Crystal; Space group; System; Theory; Remark; Result
CaNi2As2; #139; H at an interstitial site (H_i); r2SCAN; -; "binding energy of a single interstitial H atom -0.73 eV; relaxation volume of one H interstitial 4.2 Å^3; change in total cell magnetisation on addition of one hydrogen atom 0.00 μB"
skutterudite cobalt triarsenide; #204; H at an interstitial site (H_i); r2SCAN; -; "binding energy of a single interstitial H atom -0.95 eV; relaxation volume of one H interstitial 5.7 Å^3; change in total cell magnetisation on addition of one hydrogen atom 0.94 μB"
Mg21Ta10N30; #8; H at an interstitial site (H_i); r2SCAN; -; "binding energy of a single interstitial H atom -1.38 eV; relaxation volume of one H interstitial 8.4 Å^3; change in total cell magnetisation on addition of one hydrogen atom 0.00 μB"
Na3Fe2Co10As36; #147; H at an interstitial site (H_i); r2SCAN; -; "binding energy of a single interstitial H atom -1.01 eV; relaxation volume of one H interstitial 4.8 Å^3; change in total cell magnetisation on addition of one hydrogen atom 1.19 μB"
Al2Si2O7; C2/c; interstitial H; r2SCAN; -; "binding energy of a single interstitial H atom -2.70 eV; relaxation volume of one H interstitial 4.9 Å^3; change in total cell magnetisation on addition of one hydrogen atom 1 μB"
Ta4Co5Sb5; #82; H at an interstitial site (H_i); r2SCAN; -; "binding energy of a single interstitial H atom -1.02 eV; relaxation volume of one H interstitial 1.7 Å^3; change in total cell magnetisation on addition of one hydrogen atom 0.00 μB"
CoNiBeSi; #129; H at an interstitial site (H_i); r2SCAN; -; "binding energy of a single interstitial H atom -1.34 eV; relaxation volume of one H interstitial 3.8 Å^3; change in total cell magnetisation on addition of one hydrogen atom 0.61 μB"
CrZr2VN4; #74; H at an interstitial site (H_i); r2SCAN; -; "binding energy of a single interstitial H atom -1.42 eV; relaxation volume of one H interstitial 3.3 Å^3; change in total cell magnetisation on addition of one hydrogen atom 0.71 μB"
Ho2ReB6; #55; H at an interstitial site (H_i); r2SCAN; 4f moments left out; "binding energy of a single interstitial H atom 0.05 eV; relaxation volume of one H interstitial 1.9 Å^3; change in total cell magnetisation on addition of one hydrogen atom 0.00 μB"
Hg2HfSe2; #164; H at an interstitial site (H_i); r2SCAN+rVV10; with one Hg atom pushed out of its site, may include the filling of a band; binding energy of a single interstitial H atom -0.64 eV
YNiB4; #55; H at an interstitial site (H_i); r2SCAN; -; "binding energy of a single interstitial H atom -0.97 eV; relaxation volume of one H interstitial 2.4 Å^3; change in total cell magnetisation on addition of one hydrogen atom 0.00 μB"
Sc16Pt7Ge8; P1; interstitial H; r2SCAN; -; "binding energy of a single interstitial H atom 1.06 eV; relaxation volume of one H interstitial -0.1 Å^3; change in total cell magnetisation on addition of one hydrogen atom -0.99 μB"
ZrVN; #129; H at an interstitial site (H_i); r2SCAN; -; "binding energy of a single interstitial H atom 0.43 eV; relaxation volume of one H interstitial 1.7 Å^3; change in total cell magnetisation on addition of one hydrogen atom 0.00 μB"
LiPtIn2; #225; H at an interstitial site (H_i); r2SCAN+rVV10; -; "binding energy of a single interstitial H atom -0.91 eV; relaxation volume of one H interstitial 7.6 Å^3; change in total cell magnetisation on addition of one hydrogen atom 0.00 μB"
TiMo2B4; #71; H at an interstitial site (H_i); r2SCAN; in a cell of 28 atoms; "binding energy of a single interstitial H atom -1.34 eV; relaxation volume of one H interstitial 2.7 Å^3"
In4As3Te; #121; H at an interstitial site (H_i); r2SCAN+rVV10; in a cell of 8 atoms; "binding energy of a single interstitial H atom -0.19 eV; relaxation volume of one H interstitial -7.3 Å^3"
Co2MnAl; #225; H at an interstitial site (H_i); r2SCAN; -; "binding energy of a single interstitial H atom -0.15 eV; relaxation volume of one H interstitial 3.6 Å^3; change in total cell magnetisation on addition of one hydrogen atom 0.66 μB; net magnetic moment reduction caused by one added H atom -0.66 μB"
MgHf2TiN4; #123; H at an interstitial site (H_i); r2SCAN; -; "binding energy of a single interstitial H atom -1.80 eV; relaxation volume of one H interstitial 4.5 Å^3; change in total cell magnetisation on addition of one hydrogen atom 0.52 μB"
SiB31P32; #160; H at an interstitial site (H_i); r2SCAN+rVV10; -; "binding energy of a single interstitial H atom -0.73 eV; relaxation volume of one H interstitial 4.1 Å^3"
Ga2AlP3; #156; H at an interstitial site (H_i); r2SCAN; -; "binding energy of a single interstitial H atom -2.05 eV; relaxation volume of one H interstitial 11.1 Å^3; change in total cell magnetisation on addition of one hydrogen atom 1 μB"
Ti2GaC MAX phase; -; H at an interstitial site (H_i); r2SCAN; in a cell of 24 atoms; "binding energy of a single interstitial H atom 0.05 eV; relaxation volume of one H interstitial 1.9 Å^3"
Rh5Cd2SiB2; #127; H at an interstitial site (H_i); r2SCAN; -; "binding energy of a single interstitial H atom -0.91 eV; relaxation volume of one H interstitial 4.0 Å^3; change in total cell magnetisation on addition of one hydrogen atom 0.00 μB"
Tm2ZrNi2; P-1; interstitial H; r2SCAN; 4f moments left out; "binding energy of a single interstitial H atom 1.09 eV; relaxation volume of one H interstitial -1.4 Å^3; change in total cell magnetisation on addition of one hydrogen atom 0.00 μB"
Mg11Zn4TiS16; Fmm2; interstitial H; r2SCAN; -; "binding energy of a single interstitial H atom -0.77 eV; relaxation volume of one H interstitial 19.5 Å^3; change in total cell magnetisation on addition of one hydrogen atom -0.92 μB"